Computed values

At the ωB97X-D3(BJ) level, the transition state of the gas-phase reaction MoO2Br2 + Si(OH)(CH3)(OSiH3)2 → MoO2(OSi(CH3)(OSiH3)2)Br + HBr (singlet path; second reactant: a molecular model of a silanol beside a methyl; surface modeled: a low-k organosilicate) shows a forming H–Br bond length of 1.56 Å and a Mayer bond order of the forming H-Br bond of 0.70.
At the ωB97X-D3(BJ) level, the transition state of the gas-phase reaction MoO2Br2 + cyclo[NHSiH2NHSiH2] → MoO2(cyclo[NSiH2NHSiH2])Br + HBr (singlet path; second reactant: a molecular model of a silazane ring of two Si; surface modeled: silicon nitride) shows a forming H–Br bond length of 1.60 Å and a Mayer bond order of the forming H-Br bond of 0.67.
According to ωB97X-D3(BJ), the transition state for the gas-phase protolysis reaction MoO2Br2 + H2O2 → MoO2(OOH)Br + HBr (on the S = 0 spin surface) has a forming H–Br bond length of 1.65 Å and a Mayer bond order of the forming H-Br bond of 0.57.
According to ωB97X-D3(BJ), gas-phase silyl group transfer between MoO2Br2 and SiH2Cl2 producing MoO2(SiHCl2)Br and HBr has a newly formed H–Br bond distance in product 2 of 1.42 Å and a BO_Mayer(H–Br) of the new bond in product 2 of 0.99.
According to ωB97X-D3(BJ), the transition state of the gas-phase protolysis TaBr5 + N2H4 → Ta(NH2NH)Br4 + HBr (singlet path, step 2 of 2) has a H-Br internuclear distance for the bond formed in going from reactants to products of 1.60 Å and a MBO of the H–Br bond that forms in the reaction of 0.72.
At the ωB97X-D3(BJ) level, the reactant complex of the gas-phase reaction MoO2Br2 + SiH3NHSiH3 → MoO2(N(SiH3)2)Br + HBr (singlet; second reactant: a molecular model of an imide bridge; surface modeled: silicon nitride) shows a H-Br internuclear distance for the bond formed in going from reactants to products of 2.61 Å and a MBO of the H–Br bond that forms in the reaction of 0.00.
According to ωB97X-D3(BJ), the TaBr5 + SiHCl3 → Ta(SiCl3)Br4 + HBr silylation transition state in the gas phase (on the S = 0 spin surface) has a forming H–Br bond length of 1.51 Å and a Mayer bond order of the forming H-Br bond of 0.67.
According to ωB97X-D3(BJ), the reactant complex of the gas-phase protolysis TiBr4 + CH3OH → Ti(CH3O)Br3 + HBr (singlet) has a H-Br internuclear distance for the bond formed in going from reactants to products of 2.62 Å and a MBO of the H–Br bond that forms in the reaction of 0.03.